Crystal & Space group & Case & Theory & Remark & Result \\
\hline
NaGeBiTe3 & P3m1, no. 156 & uniaxially strained by +2% along [0001] & rMGGAC & - & calculated band gap E_g 1.62 eV \\
Hf2MnNi3 & R-3m, no. 166 & - & r²SCAN & - & net spin moment 0.52 μB/atom \\
K4HF3 & Pm-3m & - & r²SCAN & - & ΔE_f -2.28 eV per atom \\
NbCo4Pt & F-43m & +3% biaxial strain in the (001) plane & LDA & - & E_strain 27.12 meV/atom; mean biaxial stress (tension positive) 11.35 GPa \\
Al5Ga3P4As4 & P1, no. 1 & uniaxially strained by -4.5% along [100] & PBEsol & - & cell volume per atom 17.7 Å³/atom \\
MoPt5 & P-62m, no. 189 & - & EAM (force field) & - & stiffness matrix element C44 31.91 GPa; Poisson's ratio ν_H in the Hill approximation 0.404; longitudinal wave velocity of the polycrystalline aggregate 3.986 km/s; polycrystalline transverse sound velocity 1.603 km/s; Debye characteristic temperature from elastic data 217.4 K \\
Sc2MnIr2NiAl2 & P-4m2 & - & r²SCAN & doubtful & polycrystalline transverse sound velocity 2.603 km/s; Debye characteristic temperature from elastic data 352.3 K \\
MoAl5 & R-3c, no. 167 & - & HSE12s & - & average DOS within approximately ±0.4 eV of the Fermi level 0.228 states/eV per atom; structural energy difference relative to the P321 form 2.53 meV/atom \\
C2H8CdI2N4S2 & P2_1/c, no. 14 & - & r2SCAN+D3(BJ) & - & electron effective mass m* 1.11 mₑ \\
Sc4SbS3 & I4/mmm, no. 139 & - & PBEsol & - & cell volume per atom 19.1 Å³/atom \\
SrNiPdInSi & Pma2, no. 28 & - & r²SCAN & - & cell volume per atom 19.4 Å³/atom \\
H-phase Ti2AlN & - & (11-20) biaxial strain, ε = +0.75% & PBEsol & - & cell volume per atom 13.1 Å³/atom \\
Cu4Hg2SiGeS4Se4 & P1, no. 1 & at 2 GPa & HSE06 & - & a 6.607 Å; b 6.664 Å; c-axis lattice parameter 7.905 Å; density 5.987 g cm⁻³; average nearest-neighbor distance 2.288 Å; shortest Ge–X distance (X in the first shell) 2.226 Å \\
Ca2LaInSi & I4mm, no. 107 & (001) biaxial strain, ε = -0.5% & HSE06 & - & calculated band gap E_g 0.00 eV \\
Mg6Rh2Pt & P-3m1 & -1% biaxial strain in the (0001) plane & LDA & - & calculated band gap E_g 0.00 eV \\
SbVO4 & I41/a & - & MS-PBEl & - & absorption edge at α = 10 μm⁻¹ 1.450 eV; reflectance at 589 nm 26.76 %; n(589 nm) 2.950; Im(ñ) at 589 nm 0.713; n(193 nm) 2.515; Im(ñ) at 193 nm 2.028 \\